Simulation summary

DFT (PBEsol) run on SrCuBi (P-6m2) finished: average volume per atom = 27.2 Å3/atom
DFT (PBEsol) run on Ba4Zr3PbO12 (Im-3m), +0.8% uniaxial strain along [111] finished: E_strain = 0.588 meV per atom, uniaxial stress (+ tensile, − compressive) = 1.586 GPa
SCAN run on Ga2Al2N3P (Cmm2) finished: average electron effective mass = 0.25 m0
DFT (PBEsol) run on CdHg3STe3 (R3m) (remark: without LO-TO splitting) finished: highest-frequency Γ mode without LO–TO splitting = 243 cm⁻¹